Computed values

- a-SiO2 with an OH site density of 4.1 sites/nm², reaction O-H* + Ru(EtCp)2 → O-Ru(EtCp)* + EtCpH (Ru(EtCp)2 = bis(ethylcyclopentadienyl)ruthenium) at a full inhibitor layer of (3-aminopropyl)triethoxysilane (bound by APTES + H* → SiC7H18NO2* + C2H6O; 1.4 per nm²), 1.45 nm² cell, gas at 10 Pa: transition-state theory on optB88-vdW//r2SCAN+rVV10 (remark: not checked against measurements; an unconfirmed saddle; one patch of a glass that a learned potential made; the slab has a lower form; with estimated vibrations) Arrhenius activation energy referenced to the adsorbed state at 250 °C 2.55 eV, log10 of the rate constant from the adsorbed state in s⁻¹ at 250 °C -13.5, common logarithm of the rate coefficient for the reverse process (per second) at 250 °C 6.7, log10 of the reactive sticking probability at 250 °C -22.0
- clean W(110) surface, reaction HfCp(NMe2)3 → C11H22HfN3* + H* (by C-H scission; HfCp(NMe2)3 = (cyclopentadienyl)tris(dimethylamido)hafnium) at a full inhibitor layer of N,N-dimethylaniline (bound by PhNMe2 → C8H10N* + ½ H2; 2.0 per nm²), 1.48 nm² cell, gas at 10 Pa: transition-state theory on rev-vdW-DF2//r2SCAN+rVV10 (remark: not checked against measurements; with estimated vibrations) Arrhenius activation energy referenced to the adsorbed state at 250 °C 1.49 eV, log10 of the rate constant from the adsorbed state in s⁻¹ at 250 °C -6.2, log10 of the reactive sticking probability at 250 °C -18.5